First-principles data

Formula	Space group	System	Method	Remark	Result
bare Ir(111)	-	N atom (bonded to H and 2 C, and to Ir of the surface) of intact adsorbed HNEtMe, coverage 0.98 per nm²	r²SCAN ΔSCF on r²SCAN+rVV10 geometries	not checked against measurements	core-level N 1s binding-energy shift (relative to N bonded to H and 2 C in gaseous HNEtMe, after adding the adsorbate-free surface's work function) 0.65 eV; initial-state part of the N 1s shift (relative to N bonded to H and 2 C in gaseous HNEtMe, after adding the adsorbate-free surface's work function) 3.75 eV; final-state (screening) part of the N 1s shift (relative to N bonded to H and 2 C in gaseous HNEtMe, after adding the adsorbate-free surface's work function) -3.10 eV
an As vacancy with added H near the interface of Al2O3 on Ga-terminated GaAs(001)	-	1.7 Å into the GaAs from interface 1, the upper cation-terminated (001) face of GaAs against Al2O3	HSE06 hybrid DFT	one site in one model; shallow levels aren't counted; the passivant doesn't stay bonded at the defect; includes a wider rearrangement of the stack; its depth differs with its charge	stable charge with the Fermi level at the VBM of GaAs 2 e; stable charge with the Fermi level at the CBM of GaAs 0.00 e
diffusion of the Al self-interstitial along the coincidence interface of Al3Sc(111) with N-terminated wurtzite AlN(000-1)	-	matched at 4:13 surface cells, rotated by 13.9°, AlN strained by 3.2% and 3.2%	DFT (PBEsol)	the same calculation in r2SCAN missed its lab check; an idealized interface	segregation energy from the same defect in bulk Al3Sc (negative if bound) -3.15 eV
O on C's site near the interface of SiO2 on the polar faces of 4H-SiC	-	3.6 Å into the 4H-SiC from interface 2, the C face, (000-1), of 4H-SiC against SiO2, at a site bonded to 4 Si	HSE06 hybrid DFT	one site in one model	net spin moment (charge state +1) 1 μB; length of the O atom's shortest bond, to Si (charge state +1) 1.829 Å; intrinsic atomic orbital (IAO) charge of the O atom (charge state +1) -0.79 e; largest Hirshfeld spin of one atom, on Si (charge state +1) 0.46 μB
Ga-Zn-O in the amorphous phase (Ga:Zn at. ratio 2:1)	-	O atom (bonded to 3 Ga; 3.68 Å from the defect) at interstitial H (charge -1; as a hydroxyl; nearest metals Ga at 2.4 Å, Zn at 2.4 Å, Zn at 2.5 Å, Ga at 3.0 Å and Ga at 3.4 Å)	r2SCAN meta-GGA	such values missed their lab check; a learned potential made the glass; metals trap two of the electrons; includes a lasting rearrangement of the glass	quadrupole coupling C_Q of ¹⁷O -4.37 MHz; field-gradient asymmetry η 0.79
alpha-quartz GeO2	P3121	Y on Ge's site, net spin 2 μB at charge +1 and 1 μB at charge 0	HSE06 hybrid DFT	it has rearranged away from the named sites; the same atoms are lower as another defect; the spin is unsure; the carrier changes its orbital on the way; a real capture probably passes through an excited state; one vibration describes it poorly; from an extrapolated curve; such barriers missed their lab check, and real ones can be far lower	classical capture barrier from the configuration-coordinate curves (hole capture at charge 0) 0.05 eV
In-Zn-O in the amorphous phase (In:Zn at. ratio 1:1)	-	Zn atom (bonded to 4 O; 3.41 Å from the defect) at interstitial H (charge -1; as H on metal; nearest metals In at 1.8 Å, In at 1.9 Å, Zn at 2.9 Å, Zn at 3.0 Å and Zn at 3.2 Å)	HSE06 on r²SCAN geometries	such values missed their lab check; a learned potential made the glass; usually not the lowest form at this charge	quadrupole coupling C_Q of ⁶⁷Zn 23.8 MHz
the reaction COH* → CO* + H* on Hf/N-terminated HfN(100)	-	-	rev-vdW-DF2	this method missed its lab check	activation barrier from the adsorbed reactant 0.82 eV
MgO	Fm-3m	Ga on Mg's site next to a vacancy of Mg, charge +1, spin 1, about C2v symmetry, nucleus: Ga with 6 O at 1.97 to 2.10 Å, part of the defect, 3.57 Å from the atom with the most spin	HSE06 hybrid DFT	-	quadrupole coupling eQVzz/h of ⁶⁹Ga -6.98 MHz; field-gradient asymmetry η 0.20; net spin on the atom (in its Voronoi cell) -0.001 electrons; net p spin on the atom (in its PAW sphere) -0.001 electrons
Al	Fm-3m	S on Al's site at the coherent twin boundary on (111)	r²SCAN (VASP)	-	relaxation volume (far from the fault) 6.0 Å³
gaseous MoBr5	-	name: molybdenum pentabromide	G0W0@ωB97X-D3(BJ)//ωB97X-D3(BJ)	not checked against measurements	binding energy of occupied level 1 (counted from the highest, with levels of like energy grouped) 9.1 eV; binding energy of occupied level 2 (counted from the highest, with levels of like energy grouped) 9.4 eV; binding energy of occupied level 3 (counted from the highest, with levels of like energy grouped) 9.6 eV; binding energy of occupied level 4 (counted from the highest, with levels of like energy grouped) 10.2 eV; binding energy of occupied level 5 (counted from the highest, with levels of like energy grouped) 10.4 eV; binding energy of occupied level 6 (counted from the highest, with levels of like energy grouped) 10.8 eV
BeSe	No. 216	under uniaxial tension along [110], all other stress components relaxed	DFT (PBEsol)	-	true tensile stress (at 1% tensile strain) 1.33 GPa; true tensile stress (at 2.5% tensile strain) 3.19 GPa; true tensile stress (at 5% tensile strain) 5.93 GPa; true tensile stress (at 7.5% tensile strain) 8.28 GPa; true tensile stress (at 10% tensile strain) 10.3 GPa; true tensile stress (at 12.5% tensile strain) 11.9 GPa
a-HfO2 on a-InGaZnO4	-	Ga atom (bonded to 3 O at 1.83 to 1.94 Å and 1 In at 2.64 Å; 2.3 Å from the defect's centre; 6.8 Å into the amorphous InGaZnO4 from the other interface) at an O vacancy with added 2 H (charge +2; 5.1 Å into the amorphous InGaZnO4 from the interface) in a stack	HSE06 ΔSCF	atoms' shifts narrowly missed their lab check; one small model of the interface; includes a wider rearrangement of the stack; the passivant doesn't stay bonded at the defect	core-level Ga 2p binding-energy shift (relative to the mean line inside the amorphous InGaZnO4 without the defect) 0.17 eV
initially bare InP(110), after adsorbing 2.0 O per nm²	-	1.47 nm² cell	RPBE//r²SCAN+rVV10	a rebuilt layer, which a real surface needn't reach; r2SCAN+rVV10 missed its lab check on level shifts	shift of the vacuum level from the unmodified surface (against the potential deep in the slab) 0.01 eV
the gas-phase protolysis Rh(MeCp)(chd) + CH3SH → Rh(CH3S)(chd) + MeCpH	-	MeCpH: 1-methylcyclopentadiene, chd: 1,3-cyclohexadiene	transition-state theory with Eckart tunneling on PBE0-D3(BJ)//ωB97X-D3(BJ)	the same calculation in ωB97M-V missed its lab check on rates; part of the path wasn't followed, so the barrier may be higher	log10 of the rate constant in cm³ molecule⁻¹ s⁻¹ (100 °C, high-pressure limit) -25.2; log10 of the rate constant in cm³ molecule⁻¹ s⁻¹ (200 °C, high-pressure limit) -22.5; log10 of the rate constant in cm³ molecule⁻¹ s⁻¹ (300 °C, high-pressure limit) -21.1; log10 of the rate constant in cm³ molecule⁻¹ s⁻¹ (400 °C, high-pressure limit) -20.1
Pt_W substitutional defect in amorphous Ta40W35Si25	-	mean of the per-site values	r2SCAN meta-GGA	not checked against measurements; a learned potential made the glass; only 1 site gave a value; sites were chosen for an easy hop of the host's atom	binding energy to a neighbouring W vacancy (positive if they attract) 0.33 eV; barrier to hop into a neighbouring W vacancy 2.49 eV; activation energy of the vacancy hop relative to W's own (barrier difference less binding) -0.61 eV
diffusion of the pair of substitutional Mn and a vacancy on Al sites along the Σ5 (310)[001] symmetric tilt grain boundary in CsCl-type IrAl	-	-	r2SCAN meta-GGA	not checked against measurements	migration barrier (along [001]) 1.31 eV
the aqueous oxidation of the In-P bond of In(OH)2(H2O)-PH2 (a cluster model of InP) by Br2	-	3 further explicit waters, etchant at 1 mol/L, an alternative to the lowest path found, multistep oxidation	LC-ωPBE-D3(BJ)/SMD//B3LYP-D4	this method missed its lab check; rough, as a constrained structure stands in for a saddle; the metal has fewer neighbors than in many solids, so may react far more easily than its film; the metal may hold too few waters; ωB97M-V's barriers on metals are below measured ones	Gibbs energy barrier at 25 °C (largest rise from the reactants or any minimum reached first) 7.3 kJ/mol
clean β-Si3N4(0001) slab	-	Cl atom (bonded to Cl) of intact adsorbed Cl2, θ = 0.67 nm⁻²	r²SCAN on r²SCAN+rVV10 geometries	the surface is metastable, as it has a lower form; at best metastable, as a reacted form is lower; less sure, as electrons probably drifted into a level that the hole pulls down	Bader charge of Cl (with the core hole, counting its charge) 0.25 e; adsorbate's gain of Bader electrons with the core hole (which overstates the charge transfer) 0.55
ZrSiO4	No. 141	Se incorporated on the O sublattice (SeO)	HSE06 hybrid DFT	an unsure finite-size correction; the host's gap may be too narrow	transition level above valence band (+6/+4) 1.18 eV; transition level below conduction band (+6/+4) 5.28 eV
HCOOH* dissociation into HCO* and OH* on F-precovered Mo(321) (10.8 F/nm²)	-	lateral cell area: 1.11 nm²	harmonic transition-state theory on r²SCAN+rVV10//rev-vdW-DF2	the same calculation in rev-vdW-DF2 missed its lab check on clean surfaces' barriers	log10 of the forward rate constant in s⁻¹ (200 °C) 8.5; log10 of the forward rate constant in s⁻¹ (300 °C) 9.1; log10 of the forward rate constant in s⁻¹ (400 °C) 9.5
exposed (100) plane of delta-phase ZnCl2	-	reaction Zn* + 2 Cl* + 2 PEt3(g) → Zn vacancy + ZnCl2(PEt3)2(g) at a top Zn atom (originally bonded to 4 Cl), A = 1.82 nm² per surface cell	ωB97M-V//r²SCAN+rVV10	not checked against measurements	overall reaction energy per atom removed 0.24 eV
In-Zn-O in the amorphous phase (In:Zn at. ratio 2:1)	-	Zn atom (bonded to 3 O; to 4 O without the defect; 2.27 Å from the defect) at an O vacancy (charge 0; the missing O was bonded to 1 In and 3 Zn; nearest metals Zn at 1.9 Å, In at 2.2 Å, Zn at 2.3 Å, Zn at 2.3 Å and In at 3.3 Å)	r2SCAN meta-GGA	not checked against measurements; a learned potential made the glass; includes a lasting rearrangement of the glass; with the core hole its sign may differ	initial-state Zn 1s binding-energy shift (relative to its element's mean in the defect-free film) 0.21 eV; initial-state Zn 1s binding-energy shift (relative to the same atom without the defect) 0.76 eV
interstitial oxygen near the interface between amorphous SiO2 and the underlying amorphous InGaZnO4	-	3.7 Å inside a-InGaZnO4 from interface 1, coordinated by 1 O (q = +2) or by 2 Ga and 1 In (q = -2)	HSE06 hybrid DFT	one site in one model; its depth differs with its charge	net spin moment (charge state -2) 0.00 μB; length of the O atom's shortest bond, to Ga (charge state -2) 1.776 Å; intrinsic atomic orbital (IAO) charge of the O atom (charge state -2) -0.79 e
intermediate formed during Si–O scission of Si(OH)3-OSi(OH)2F (SiO2 model cluster) by OH⁻ in water	-	3 further explicit waters, etchant at 1 mol/L, associative path; at this point: adduct	ωB97M-V/SMD//B3LYP-D4	-	Si-O Wiberg bond order (bond to the leaving group) 0.53; intrinsic atomic orbital charge on the central Si 1.87 e; intrinsic atomic orbital charge on the leaving O -1.03 e
the reaction Ru(EtCp)(dmpd)* → Ru(EtCp)* + dmpd* on Ru(10-15) precovered with 1.2 (EtCp) per nm²	-	1.69 nm² cell, dmpd: 2,4-dimethylpentadienyl	optB88-vdW//rev-vdW-DF2	the same calculation in rev-vdW-DF2 missed its lab check on clean surfaces' barriers	activation barrier from the adsorbed reactant 0.03 eV; energy of the transition state relative to the gas-phase reactant -3.84 eV
reaction TiCpCl3* → Ti(cyclo[CCHCHCHCH])Cl3* + H* on Al-terminated γ-TiAl(110) precovered with 3.7 CH3CH(CH2)CH3 per nm²	-	lateral cell area: 1.37 nm²	rev-vdW-DF2	this method missed its lab check on clean surfaces' barriers; the surface itself rearranges; the layer rearranges into a higher form than its reference, and a lower one may exist; may include a further rebuilding of the surface; it binds differently on the clean surface	energy of the transition state less that on the clean surface, both relative to the gas 1.19 eV
As substituting for Si at the coincidence interface of Pnma NiSi(010) with Ta-terminated WC-type TaN(0001)	-	one solute atom per 1.42 nm², matched at 5:19 surface cells, rotated by 7.4°, TaN strained by 3.5% and -3%	r2SCAN meta-GGA	not checked against measurements; an idealized interface, with no sites tried inside the TaN; the host has moments that may be an artifact; the conductor would break within itself first	free-surface segregation energy from a substitutional site in bulk NiSi (negative if bound) (solute on the NiSi fracture surface) -1.43 eV
Ge	-	interstitial Mn (Mn_i), at the measured lattice, charge +1, spin 2, about C3v symmetry, nucleus: Mn with 10 Ge at 2.46 to 2.89 Å, part of the defect and with the most spin	DD-PBE0 on HSE06 geometries	transition-metal guests' couplings missed their lab check; the orbital term is left out, and may be large	isotropic ⁵⁵Mn hyperfine coupling a -87.3 MHz; axial ⁵⁵Mn hyperfine coupling b (A∥ = a + 2b) -16.0 MHz
bulk ZnSe (F-43m) in which Sb substitutes for 6.25% of the Se (N_Sb = 1.4×10²¹ cm⁻³)	-	neutral dopants in a periodic supercell, undoped r2SCAN lattice parameters, without SOC	HSE06 on r²SCAN geometries	not checked against measurements; its carriers are neither clearly free nor bound; the valence band edge is ill-defined	theoretical mean energy of the majority-spin Sb p level in the gap (above the valence band edge) 0.04 eV; theoretical bottom of the majority-spin Sb p level in the gap (above the valence band edge) -0.16 eV; theoretical top of the majority-spin Sb p level in the gap (above the valence band edge) 0.20 eV; filling of the majority-spin Sb p level in the gap 100 %; share on Sb of the majority-spin Sb p level in the gap 38 %
In-Ga-O in the amorphous phase (In:Ga at. ratio 1:1)	-	O atom (bonded to 2 In and 2 Ga; to 1 In and 2 Ga without the defect; 2.81 Å from the defect) at an O vacancy (charge +2; the missing O was bonded to 1 In and 2 Ga; nearest metals Ga at 1.8 Å, Ga at 2.3 Å, In at 2.5 Å, In at 3.1 Å and In at 3.4 Å)	r2SCAN meta-GGA	such values missed their lab check; a learned potential made the glass	quadrupole coupling C_Q of ¹⁷O -2.30 MHz; field-gradient asymmetry η 0.66
MoS2	-	recoiling Mo atom, 2H polytype, bonded to 6 S, 150-atom cell at 0 K, at r2SCAN+rVV10's lattice, kicked along [-0.32 1 -0.68 -0.47], 16° from pointing at a bonded neighbour, on a line that passes 0.7 Å from the S atom 2.3 Å ahead	r²SCAN molecular dynamics	not checked against measurements; from the kinematics of one head-on collision with a free atom	minimum Xe ion energy to give the threshold recoil (for any lasting damage) 22.1 eV; minimum electron energy to give the threshold recoil (for any lasting damage) 596 keV